HgIn2Se3S (space group R-3m)
functional: r²SCAN+rVV10
volume: 25.6 Å³/atom